| compound | space group | case | method | remark | result |
|---|---|---|---|---|---|
| InGa2AlO6 | No. 146 | neutral Al-site vacancy, 40-atom cell | r2SCAN | - | computed largest gap near EF 2.683 eV; computed energy gap between occupied and unoccupied states 0.063 eV |
| GeSi3 | No. 160 | P dopant on a Ge site, 1 in 7 | PBEsol | - | a-axis length 3.856 Å; c 18.97 Å; average distance from the impurity site to the 4 nearest atoms 2.328 Å; volumetric strain based on volume per atom -1.363 % |
| Ba3Al3SiGe2 | No. 155 | (10-10) surface, 8.7 Å film | PBE | - | surface formation energy 0.7 J m⁻² |
| CdI2-type GeI2 | - | - | rSCAN | doubtful | directional harmonic mean hole mass ⟨1/mh*⟩⁻¹ 0.872 m0 |
| orthorhombic NiGe | No. 62 | (010) surface, 6.9 Å film | LDA | - | DOS within ~0.4 eV of EF 0.522 states/eV per atom |
| Hf2SiGeO8 | No. 2 | - | PBEsol | - | electron effective mass 0.73 m0 |
| Ge5S7Se3 | - | isolated sheet | HSE03 | doubtful | E_vac − E_CBM 5.6 eV |
| InN | - | (11-20) slab, about 7 Å thick, with Ga for the outermost In | PBE | - | avg. NN distance rNN 1.954 Å; thickness between the outermost atoms 4.861 Å; substituent–host nearest-neighbor distance in the film 1.870 Å |
| Zr3N4 | No. 141 | C dopant on a N site, 1 in 16 | PBE | doubtful | total spin magnetic moment of the cell 0.441 μ_B; maximum site-projected spin moment 0.138 μ_B |
| Si2CGe | No. 156 | neutral Ge antisite on the Si site (3-fold site), 36-atom cell, from the pure elements | SevenNet-0 (machine-learned potential) | doubtful: it relaxed to a cell whose proportions differ from the given one's by over 8% | formation energy -0.1 eV |
| MnFe6 | No. 12 | (001) surface, 11.3 Å film | CHGNet 0.3.0 (machine-learned potential) | - | surface formation energy 1.6 J m⁻² |
| Al3Ag | No. 221 | (111) surface, 11.6 Å film | PBEsol | - | DOS within ~0.2 eV of EF 0.426 states/eV per atom |
| IrS2 | No. 62 | As dopant on a S site (site 4 of 4), 1 in 32 | revPBE | - | computed energy gap between occupied and unoccupied states 0.000 eV |
| PbMg5Te2Se4 | Cm | - | r2SCAN | doubtful | directional harmonic mean hole mass ⟨1/mh*⟩⁻¹ 1.590 m0 |
| Si3GeN4O2 | No. 1 | - | PBE | - | Hill-averaged shear modulus GH 84.07 GPa; Hill-averaged Young's modulus 203.4 GPa; mixing enthalpy with respect to Cmc21 Si2N2O and Cmc21 Ge2N2O 2.641 meV per atom; polycrystalline Poisson's ratio ν (Hill average) 0.210; isotropic aggregate VP 8.436 km/s; S-wave velocity of the polycrystalline material 5.113 km/s |
| La4Hf2ZrO12 | R-3 | - | MACE-MPA-0 (machine-learned potential) | - | mean atomic volume 14 A^3/atom |
| Ga2Se2Te | No. 166 | - | optB88-vdW | - | computed energy band gap 0.0 eV |
| Y2Sc2InN5 | No. 12 | neutral Y antisite on the Sc site, 30-atom cell, from the pure elements | PBEsol | - | formation energy 0.4 eV |
| 3C-SiC | No. 216 | (110) surface, 6.2 Å film, hydrogen-capped | AM05 | - | E_vac − E_CBM 2.7 eV |
| Fe2SbAsS2 | Pc | (010) surface, 5.8 Å film | LDA | doubtful | E_vac − E_CBM 4.7 eV |
| HfNb2C3 | No. 12 | (100) surface, 14.4 Å film | PBE | - | electron work function 3.6 eV |
| SnBiSbTe4 | No. 160 | isolated sheet, 1 layer | HSE06 | - | computed Eg^dir 1.090 eV |
| HfTaNbC3 | I4mm | (110) surface, 6.8 Å film | rSCAN | - | electron work function 3.4 eV |
| Nb2S3Se | No. 156 | neutral Nb-site vacancy (next to 3 S and 3 Se), 24-atom cell, from the pure elements | PET-OMat-S (machine-learned potential) | doubtful: it includes the strain energy of another functional's geometry | formation energy 4.4 eV |
| HfTa2Nb3N6 | No. 6 | Pb dopant on a Nb site (site 1 of 3), 1 in 6 | optB88-vdW | doubtful: it includes the strain energy of another functional's geometry | ΔE_sub 6.1 eV |
| MgS | No. 156 | neutral Mg-site vacancy (site 6 of 8), 64-atom cell | PBE | - | total spin magnetic moment of the cell 2 μ_B; maximum site-projected spin moment 0.378 μ_B |
| YNi2B2C | No. 139 | (100) surface, 7.1 Å film | PBE | - | electron work function 4.1 eV |
| ZrMoS4 | No. 187 | As dopant on a S site (next to 3 Zr), 6.25% As | r²SCAN+rVV10 | - | DOS within ~0.4 eV of EF 0.223 states/eV per atom |
| TaP | No. 187 | (11-20) surface, 8.2 Å film | PBEsol | - | avg. NN distance rNN 2.476 Å; geometric slab thickness excluding atomic radii 6.682 Å; smallest interatomic separation 2.448 Å |
| VCoNiSi3 | No. 160 | Ta dopant on a vanadium site, 1 in 4 | PBEsol | - | computed largest gap near EF 0.353 eV; computed energy gap between occupied and unoccupied states 0.353 eV |
| Ga2AlP2As | P3m1 | neutral Ga interstitial, 24-atom cell | PBE | - | maximum atomic displacement in the host lattice 0.231 Å |
| Na4H3F | No. 123 | - | PBE | - | mean atomic volume 14 A^3/atom |